First-principles data

According to rev-vdW-DF2//r²SCAN+rVV10, the reaction Ag* + Cl* → Ag vacancy + AgCl(g) at a top Ag atom (originally bonded to 4 Cl) on (100) AgCl surface (periodic surface cell, 1.81 nm² in area) (remark: not checked against measurements; the whole slab distorted, so it may not be the real surface) has an energy to desorb the etch product of 2.40 eV.
According to HSE06 on r²SCAN geometries, an O atom (bonded to 2 In and 1 Ga; to 2 In, 1 Ga and 1 Zn without the defect; 2.96 Å from the defect) at interstitial H (charge -1; as H on metal; nearest metals Zn at 1.5 Å, Ga at 2.5 Å, Ga at 2.7 Å, In at 2.9 Å and Ga at 3.0 Å) in amorphous InGaZnO<sub>4</sub> cooled from the melt at 3 K/ps (remark: such values missed their lab check; a learned potential made the glass; usually not the lowest form at this charge; includes a lasting rearrangement of the glass) has a ¹⁷O quadrupolar coupling constant C_Q of 5.01 MHz.
At the ωB97M-V//ωB97X-D3(BJ) level, gaseous WCp2 (name: bis(cyclopentadienyl)tungsten) shows a proportion of W 5d character in the vertically ionised molecular orbital of 75 %, a proportion of C 2p character in the vertically ionised molecular orbital of 24 % and a r<sub>rms</sub> of the orbital vacated on vertical ionisation of 1.7 Å.
At the RPBE//rev-vdW-DF2 level, the CHCCCH<sub>2</sub>CHC adsorbate on Ir(111) (remark: the same calculation in rev-vdW-DF2 missed its lab check) shows a ΔE<sub>f</sub> [CH<sub>4</sub>(g)/H<sub>2</sub>(g) reference] of 7.79 eV.
According to rev-vdW-DF2, C2H6 adsorbed on Si-terminated tetragonal WSi2(112) (remark: this method missed its lab check on binding energies) has a G<sub>ads</sub> (harmonic), 10 Pa, 200 °C of 0.71 eV, a G<sub>ads</sub> (harmonic), 10 Pa, 300 °C of 0.90 eV and a G<sub>ads</sub> (harmonic), 10 Pa, 400 °C of 1.08 eV.
According to PBEsol, the Pt vacancy on Si-terminated I4/mmm Pt2Si(001) (ideal bulk truncation, energetically most favorable termination) (remark: not checked against measurements; this ideal face wouldn't be stable in equilibrium) has an E<sub>form</sub>^eff (T = 300 °C, vs. bulk crystal at exact stoichiometry) of 1.05 eV.
At the r²SCAN with spin–orbit coupling + Boltzmann transport with a constant mean free path level, Zr<sub>9</sub>Pt<sub>11</sub> [I4/m] (crystal structure from r2SCAN) (remark: not checked against measurements) shows a three-axis-averaged transverse orbital Δρ/ρ(0) at Bℓ = 100 T nm (ℓ the mean free path) of 3.2 %, a three-axis-averaged transverse orbital Δρ/ρ(0) at Bℓ = 1000 T nm (ℓ the mean free path) of 84 %, a longitudinal orbital MR ratio [ρ(B) − ρ(0)]/ρ(0) at Bℓ = 100 T nm, three-axis mean of 1.5 % and a longitudinal orbital MR ratio [ρ(B) − ρ(0)]/ρ(0) at Bℓ = 1000 T nm, three-axis mean of 30 %.
According to PBEsol ΔSCF on r²SCAN+rVV10 geometries, an N atom (bonded to 2 H, and to 2 Ta of the surface) of intact adsorbed NH2 on clean cubic TaN(100) in a distorted geometry (surface concentration Γ = 0.65 nm⁻²) (remark: its lab check passed, but had no case like this; the thin slab distorts; the surface is metastable, as it has a lower form; the slab is probably too thin, so it may be 0.4 eV off) has an E<sub>B</sub>(N 1s) (E<sub>F</sub> = 0, calibrated to one experimental line) of 398.63 eV and a N 1s relative binding energy (substrate line set to zero) of -0.01 eV.
At the r²SCAN+rVV10 level, polar orthorhombic (Pca21) HfO2 with Ti on 6.25% of the cation sites ((111) film at +2% biaxial strain, one quasi-random Hf30Ti2O64 cell, uniform polarization reversal through the tetragonal structure) (remark: the tetragonal structure is distorted) shows a V<sub>TS</sub> per cation of 33.53 Å3 and a calculated bandgap (at the transition state) of 3.62 eV.
At the HSE06 level, a vacancy of C next to a vacancy of Si in 4H-SiC [P63mc] (4H polytype, charge -1, spin 1/2, on the quasi-cubic site of C and the quasi-cubic site of Si, about Cs symmetry, nucleus: C with 3 Si at 1.82 to 1.84 Å, with the most spin) shows a smallest-magnitude principal component of the carbon-13 HFC tensor of 62.2 MHz, a ¹³C hyperfine principal value A<sub>2</sub> (intermediate in magnitude) of 62.2 MHz, a largest-magnitude principal value of the ¹³C hyperfine tensor of 226 MHz and a core contribution to A<sub>iso</sub>(¹³C) of -62.6 MHz.
At the harmonic transition-state theory on rev-vdW-DF2 level, SiF<sub>2</sub>I(ads) → SiF<sub>2</sub>(ads) + I(ads) on Si-terminated PtSi(011) (axes b < a < c) (remark: this method missed its lab check on barriers) shows a log10 of the forward rate coefficient in s⁻¹ at 200 °C of 12.0, a log10 of the forward rate coefficient in s⁻¹ at 300 °C of 12.1, a log10 of the forward rate coefficient in s⁻¹ at 400 °C of 12.2 and a 300 °C reverse rate constant per site at unit coverages, log10(k/s⁻¹) of 8.2.
At the B3LYP-D4/C-PCM with no outer waters level, the [Al(C<sub>5</sub>H<sub>9</sub>NO<sub>2</sub>)(OH)(H<sub>2</sub>O)<sub>4</sub>]²⁺ complex in water (octahedral, singlet, ligand bound by 1 carboxyl O, protonated at amine N; ligand, in any protonation state: L-prolinate) shows an Al–O coordination distance for the bound carboxyl group of 1.894 Å, an Al–OH distance of 1.775 Å, a shortest bond distance between aluminum and an aqua ligand of 1.936 Å and a maximum Al–O(water) bond length of 1.974 Å.
According to optB88-vdW//r²SCAN+rVV10, an inhibitor layer of isopropanol (bound by iPrOH + OH* → C3H7O* + H2O) on amorphous Al2O3 with 7.2 OH per nm² (1.11 nm² cell) (remark: r2SCAN+rVV10 missed its lab check on layers' densities and losses; one patch of a glass that a learned potential made; the slab has a lower form) has a stepwise reaction energy per added molecule for a coverage increase from 0 to 0.9 molecules/nm² of -0.39 eV, a stepwise reaction energy per added molecule for a coverage increase from 0.9 to 1.8 molecules/nm² of -0.30 eV, a stepwise reaction energy per added molecule for a coverage increase from 1.8 to 2.7 molecules/nm² of -0.36 eV, a stepwise reaction energy per added molecule for a coverage increase from 2.7 to 3.6 molecules/nm² of -0.27 eV and a stepwise reaction energy per added molecule for a coverage increase from 3.6 to 4.5 molecules/nm² of 0.37 eV.
At the a collision-limit estimate on r²SCAN-D4//PBE0-D3(BJ) level, the gas-phase reaction SnH3(SiH3) → SnH3 + SiH3 (remark: not checked against measurements) shows an upper limit of log10 k∞ (k∞ in s⁻¹) at 200 °C of -10.8, an upper limit of log10 k∞ (k∞ in s⁻¹) at 300 °C of -5.8 and an upper limit of log10 k∞ (k∞ in s⁻¹) at 400 °C of -2.4.
According to HSE06, an O atom (bonded to 2 Si at 1.61 to 1.62 Å with an angle of 137°; 4.0 Å from the defect's centre; 2.1 Å into the amorphous SiO2 from the SiO2/HfO2 interface nearest the channel's upper face) at interstitial H (charge -1; 2.2 Å into the amorphous SiO2 from the Si0.75Ge0.25/SiO2 interface at the channel's upper face) in a stack of HfO<sub>2</sub>/SiO<sub>2</sub> on s-Si<sub>0.75</sub>Ge<sub>0.25</sub>(001) (pseudomorphic to Si) (remark: one small model of the interface; the alloy is an ordered stand-in; includes a wider rearrangement of the stack; atoms move off their sites) has a ground-state IAO charge of O of -0.93 e.
At the ωB97M-V//ωB97X-D3(BJ) level, loss of Cl⁻ from gaseous SCl<sub>3</sub>⁻ to give SCl<sub>2</sub> (remark: not checked against measurements) shows a D(0 K) of 1.00 eV.
According to LDA, tetragonal (P42/nmc) ZrO2 with Ti on 6.25% of the cation sites (clamped to the polar phase's (001) plane at -2% biaxial strain, in its own lowest orientation, one quasi-random Zr30Ti2O64 cell) (remark: the same calculation in r2SCAN+rVV10 missed its lab check) has an energy relative to the polar orthorhombic Pca2_1 film of 0.9 meV per formula unit.
According to r²SCAN, a freestanding 1.86 nm (100) film of gold [Fm-3m] (9-layer slab at 300 K, current in the [001] direction) (remark: not checked against measurements) has a ballistic conductance per unit width of 19.5 G₀/nm, an area-specific ballistic conductance G<sub>bal</sub>/A of 0.812 ×10¹⁵ S/m², a per-area ballistic conductance ratio (G/A)/(G/A)_bulk of 0.936 and a bulk-normalized conductivity (CRTA, same τ as bulk) of 0.893.
According to PBEsol, wurtzite AlN with Mg on 4.17% of the cation sites and Zr on 4.17% of the cation sites (stress-free, one quasi-random Al44Mg2Zr2N48 cell, uniform polarization reversal through the layered hexagonal structure) (remark: not checked against measurements) has a polarisation switching barrier of 158.0 meV per formula unit, an end-point energy difference of the switching path (final minus initial) at fixed dopant arrangement of 2.3 meV per formula unit and a P<sub>s</sub> = ΔP/2 along the c axis of 128.9 μC/cm².
At the dielectric-dependent range-separated hybrid r²SCAN level, Janus 2H MoSSe monolayer (no substrate) with substitutional Nb_Mo (remark: such values missed their lab check) shows a (+1/0) level relative to the valence band maximum of 0.13 eV, a (+1/0) level's depth below the conduction band minimum of 2.46 eV, a (+1/0) charge transition level relative to the vacuum level of -6.21 eV, a (0/−1) level relative to the valence band maximum of 0.92 eV, a (0/−1) level's depth below the conduction band minimum of 1.67 eV and a (0/-1) charge transition level relative to the vacuum level of -5.41 eV.
According to ωB97X-D3(BJ), gaseous MoCl3(NMe2)⁺ (doublet, cation of: trichloro(dimethylamido)molybdenum) has a highest Cl Hirshfeld spin population of 0.09 and a Hirshfeld spin population of the NMe2 group of -0.04.
According to B3LYP-D4/C-PCM, the fourth transition state in the aqueous cleavage of the Si-N bond of SiF3-NHSiH3 (a cluster model of silicon nitride) by F⁻ (3 further explicit waters, etchant at 1 mol/L, associative path; at this point: Si-N breaks) has a Si–N_LG distance (LG: leaving group) of 3.167 Å and an abs(ν<sub>imag</sub>) of 60 cm⁻¹.
At the ωB97M-V//ωB97X-D3(BJ) level, the gas-phase dissociation Cr(acac)3 → Cr(acac)2 + acac (acac: acetylacetonato) (remark: not checked against measurements) shows a dissociation energy at 0 K of 3.26 eV.
At the HSE06-D3//r²SCAN+rVV10 level, W(NtBu)2(NMe2)2 adsorbed on a free monolayer of h-BN (non-dissociative adsorption, θ = 0.74 nm⁻²) (remark: not checked against measurements) shows an adsorbate binding energy E<sub>b</sub> (more negative = stronger binding) of -0.88 eV.